First-principles data

At the harmonic transition-state theory on r²SCAN+rVV10//rev-vdW-DF2 level, the loss of one O atom from adsorbed CHCO to the Mo(111) surface, leaving CHC* and O* (remark: the same calculation in rev-vdW-DF2 missed its lab check on barriers) shows a lg(k_fwd/s⁻¹) at 200 °C of 4.3, a lg(k_fwd/s⁻¹) at 300 °C of 5.8, a lg(k_fwd/s⁻¹) at 400 °C of 6.9 and a log10 kb (s⁻¹ per site, unit coverages) at 300 °C of -4.8.
At the GGA-PBEsol level, TiO2:Nd (rutile, 2 Nd_Ti + 1 V_O in 8 f.u.) (lowest-energy configuration found, relaxed to zero stress, space group P1, parent rutile axes with a ≤ b) (remark: the same calculation in PBEsol on the r2SCAN+rVV10 structure missed its lab check; the rutile cell is partly reconstructed) shows an aa component of the electronic dielectric tensor of 5.03, an ε^∞_bb of 4.95 and a high-frequency dielectric constant along c of 5.49.
According to HISS, an oxygen–gallium divacancy (Va(O)–Va(Ga)) in InGaZnO4 (space group P2/m) (ordered-cation model, O site with local environment Ga×2, Zn×2, mean 1.99 Å, N↑ − N↓ equivalent to 2 μB at q = +1 and 1 μB at q = 0) (remark: one charge is never the lowest (negative U); this method missed its lab check) has a charge-state transition level (1+/0) referenced to the VBM of 1.42 eV and a donor ionization energy (1+/0) of 2.62 eV.
According to B2GP-PLYP-D3(BJ)//ωB97X-D3(BJ), the gas-phase dissociative ionization e⁻ + CHF2CHF2 → CHF2CHF + F⁺ + 2 e⁻ (parent molecule: 1,1,2,2-tetrafluoroethane) (remark: this method's mean absolute error is over its lab check's limit) has a thermochemical threshold Eth(0 K) of 22.35 eV.
According to RPBE, LuNi2Si2 (space group I4/mmm) (remark: not checked against measurements) has an a-axis ρ₀λ figure of merit in the constant-mean-free-path approximation of 12.0 ×10⁻¹⁶ Ω m², a ρ₀λ product along c (constant mean free path approximation) of 7.49 ×10⁻¹⁶ Ω m² and a product of bulk resistivity and electron mean free path, averaged over current directions, with constant mean free path of 9.99 ×10⁻¹⁶ Ω m².
At the r²SCAN+rVV10 level, a 6-atom Cu cluster on hydroxylated monoclinic HfO2(-111), with 2.3 terminal OH and 2.3 bridging OH per nm² (lowest-energy 2D structure, lying flat) shows a d_min(Cu-Cu) in the cluster of 2.30 angstrom, a shortest distance to a surface O atom of 1.96 angstrom, a net Bader charge of the cluster of 0.26 e, a cluster net spin magnetic moment from Hirshfeld analysis of 0.0 Bohr magnetons and an E_adh (vs. isolated cluster at its as-adsorbed geometry, positive if bound) of 4.34 eV.
According to HSE06 ΔSCF on r²SCAN+rVV10 geometries, a C atom (in CHO2; bonded to H and 2 O) of reacted HCOOH (split into CHO2 (on Zr) and H (on O)) on hydroxylated m-ZrO2(-111) slab with 4.5 bridge-bonded OH per nm² of surface (0.75 nm⁻² coverage) (remark: not checked against measurements; other products may be lower; less sure, as electrons probably drifted into a level that the hole pulls down) has a ΔEb(C 1s) relative to the C site with bonds to H and 2 O in an isolated HCOOH molecule of -1.98 eV.
At the r²SCAN+rVV10 level, unsupported defect-free monolayer hexagonal BN carrying a single helium atom (activated complex for permeation) shows a perpendicular distance to the sheet mid-plane of 0.09 angstrom, a QTAIM charge of He of -0.12 e, a distance from the guest He to the nearest B atom in the sheet of 1.53 angstrom, a distance from the guest He to the nearest N atom in the sheet of 1.58 angstrom, an aperture widening (avg. in-plane shift of nearest atoms away from guest) of 0.11 angstrom and a maximum displacement of the membrane atoms of 0.51 angstrom.